Q: What does r²SCAN give for rhombohedral Na₄BiPu₃S₈ [R3̄m] (300 K)?
A: The wavenumber below which modes carry 50% of the heat in a polycrystal with 100 nm grains is 51 1/cm and the wavenumber below which modes carry 90% of the heat in a polycrystal with 100 nm grains is 95 1/cm.

Task: estimate the r²SCAN result for rhombohedral ordered Hg₀.₂Cd₀.₈S [R3m].
Answer: ordinary index of refraction no (E ⊥ c) 2.504 and n (E ∥ c) 2.455

Task: estimate the r²SCAN result for orthorhombic BaCu(CO₃)F₂ [Pbcm] (remark: without LO-TO splitting).
Answer: highest phonon wavenumber at q = 0 (without LO–TO splitting) 1564 1/cm

Q: What does r2SCAN + spin-orbit coupling give for electron carriers in monoclinic CuInSeS [Cc] (remark: The undoped crystal's own electrons and holes change the coefficient by 10 μV/K or more up to 10¹⁸ per cm³ at 600 K and up to 10¹⁹ at 900 K, and the second set's often at heavier doping and lower temperature too. Those values hang on the gap, and on giving electrons and holes the same relaxation time. r2SCAN usually makes a gap too narrow. HSE06 gives these bands a gap of 1.00 eV)?
A: The (S²σ/τ)_max at T = 900 K subject to abs(S) ≥ 100 μV/K is 5.1 ×10¹⁰ W/(m K² s).

Task: estimate the r2SCAN+rVV10 result for Cs5Nb2S4Cl9 [Immm] (at 300 K).
Answer: third-order anharmonic force in classically sampled thermal configurations as a percent of the harmonic force 20, percent of heat-carrying phonon scattering due to four-phonon processes 11 and percentage of lattice thermal conductivity from wave-like tunnelling 15

Q: What does r2SCAN+rVV10 give for orthorhombic BaYCuTe₃ [Cmcm]?
A: The mean vibrational wavenumber of the Ba sublattice is 78 1/cm, the mean vibrational wavenumber of the Y sublattice is 131 1/cm, the mean vibrational wavenumber of the Cu sublattice is 101 1/cm and the mean vibrational wavenumber of the Te sublattice is 103 1/cm.

Task: estimate the r2SCAN+rVV10 result for orthorhombic CaCl2 [Pnnm].
Answer: ω_max 325 1/cm, highest Γ-point LO phonon wavenumber 325 1/cm, average phonon frequency ⟨ω⟩ 160 1/cm, θD (from mean phonon frequency) 308 K, largest frequency gap in the phonon band structure 0 1/cm and zero-point energy correction 29.8 meV/atom

Q: What does PBEsol+U give for SrCaCu2O4 [I4/mmm] (remark: has imaginary modes; without LO-TO splitting)?
A: The highest phonon wavenumber at q = 0 (without LO–TO splitting) is 568 1/cm.